Simulation summary

Task: estimate the r2SCAN+D4 result for a Cu_{Hg} center in HgSe (mercuric selenide) (space group P4_2/mnm) (1 in 16) (remark: doubtful).
Answer: total magnetic moment per cell 0.500 μ_B and maximum atom-resolved spin moment 0.140 μ_B

Task: estimate the r2SCAN result for a Ti_{Sc} center in Cs1 F7 Sc2 (space group Cmmm) (1 in 8).
Answer: total magnetic moment per cell 1 μ_B and maximum atom-resolved spin moment 0.787 μ_B

Task: estimate the TASK result for an I_{i}^{0} center in I2 O7 Ti1 (space group Cmc2_1) (40-atom cell) (remark: doubtful).
Answer: total magnetic moment per cell 0.333 μ_B and maximum atom-resolved spin moment 0.193 μ_B

Task: estimate the r2SCAN result for a Va_{V}^{0} center in BaV2O6 (barium metavanadate) (space group C2/m) (27-atom cell).
Answer: total magnetic moment per cell 3 μ_B and maximum atom-resolved spin moment 0.830 μ_B

Q: What does rev-vdW-DF2 give for a Vac_{F}^{0} center in F2 O6 P2 Te1 (space group P-3) (33-atom cell)?
A: The total magnetic moment per cell is 1 μ_B and the maximum atom-resolved spin moment is 0.237 μ_B.

Q: What does PBEsol give for an Ir_{Co} center in Co1 Hf1 Ru1 Sc1 (space group F-43m) (1 in 8) (remark: doubtful)?
A: The total magnetic moment per cell is 0.869 μ_B.

Task: estimate the mBEEF result for a Br_{S} center (site 3 of 4) in Hf1 S2 Se2 Zr1 (space group P3m1) (1 in 12) (remark: doubtful: the moment doesn't fit the electron count, so bands are partly filled on this k-mesh).
Answer: total magnetic moment per cell 0.623 μ_B and maximum atom-resolved spin moment 0.143 μ_B

Task: estimate the r2SCAN result for Ti substituting for Bi (7-fold site) in Bi2OSF2 (space group Pmc21) (1 in 8).
Answer: total magnetic moment per cell 1 μ_B and maximum atom-resolved spin moment 0.224 μ_B

Q: What does LDA give for a Ge_{O} center (site 2 of 2) in Ni4 O8 Sr1 (space group R-3m) (1 in 16) (remark: doubtful: the moment doesn't fit the electron count, so bands are partly filled on this k-mesh)?
A: The total magnetic moment per cell is 1.744 μ_B and the maximum atom-resolved spin moment is 0.801 μ_B.

Q: What does LDA give for an Ir_{Ta} center in wolframite-type scandium orthotantalate (25% Ir)?
A: The total magnetic moment per cell is 2 μ_B and the maximum atom-resolved spin moment is 1.036 μ_B.

Q: What does PBEsol give for a Zn_{W} center in CaWO4 (calcium tungsten oxide) (space group C2/c) (1 in 4)?
A: The total magnetic moment per cell is 4 μ_B and the maximum atom-resolved spin moment is 0.711 μ_B.

Q: What does r2SCAN+rVV10 give for a Pb_{V} center (site 1 of 2) in Cs2 F6 Na1 V1 (space group R-3m) (1 in 4)?
A: The total magnetic moment per cell is 5 μ_B and the maximum atom-resolved spin moment is 1.600 μ_B.